Calculated properties

Co2FeSi (Fm-3m), Mg substituting for Si, 1 in 8 | BEEF-vdW (remark: doubtful) | spin polarisation near the Fermi level -58.70 %
Nb2VC2 (P4/mbm) | PBEsol | elastic constant C33 516.4 GPa | elastic constant C44 170.9 GPa | highest zone-centre vibration of the computed cell 629.3 cm⁻¹ | energy of mixing from Nb3C2 and V3C2 in the P4/mbm structure -58.98 meV/atom | Poisson's ratio (Hill average) 0.257 | longitudinal speed of sound in a polycrystal 8.096 km/s
monoclinic ordered In0.6Ga0.4As0.8Sb0.2(0 1 0) surface (#8), 8.5-Å-thick slab | PBEsol | electron affinity 3.93 eV
orthorhombic Rb2LiAs (#63), Mn_Li, 1 of 8 replaced | r2SCAN | net spin moment of the cell 4 μB | largest spin moment on one atom 3.924 μB
OsCl4 (Cmmm), V substituting for Os, 1 in 6 | r2SCAN+rVV10 | net spin moment of the cell 1 μB | largest spin moment on one atom 1.193 μB
Au3Cu7 (C2/m) | EAM (force field) (remark: without LO-TO splitting) | highest zone-center phonon 229 cm-1
CoPd5 (Cmmm), (100) surface, 3.8 Å film | r2SCAN | surface energy 1.73 J/m2
tetragonal Fe2NiAl3 (#123) | PBEsol+DMFT | largest lasting moment of a d shell in the paramagnet 0.463 μB | largest instantaneous moment of a d shell 1.674 μB
Ru4FeGa5 (P4/mmm), (101) surface, 11.7 Å film | r2SCAN | calculated band gap 0.00 eV
HfPtPd2, (100) film, about 10 Å thick ({110} on the underlying tetragonal axes) | r2SCAN | work function 4.29 eV
In8N3P2As3 (Pm) | HSE06 | calculated gap between filled and empty levels 0.038 eV
rhombohedral ordered In0.25Al0.75P0.5As0.5(11-20) surface (#160), 10.0-Å-thick slab | HSE12+SOC (remark: doubtful: it includes the strain energy of another functional's geometry) | surface energy 0.81 J/m2
trigonal Sr3HfAl2O9 (#164), neutral V_O (next to 1 Al and 1 Hf), 45-atom supercell, elemental reference states | HSE06 (remark: doubtful: it includes the strain energy of another functional's geometry) | formation energy -1.51 eV
alpha-PbO2-type tin dioxide, Be_Sn, 1 of 8 replaced | optPBE-vdW (remark: doubtful: it includes the strain energy of another functional's geometry) | substitution energy 2.85 eV
MnCo5Al4 (P4/mmm), neutral C interstitial, 40-atom cell, from the pure elements | r2SCAN (remark: doubtful) | formation energy 1.75 eV
Ag3Cu2Al3 (R3m) | PET-MAD-S 1.6 (machine-learned potential) (remark: without LO-TO splitting) | highest zone-center phonon 340 cm-1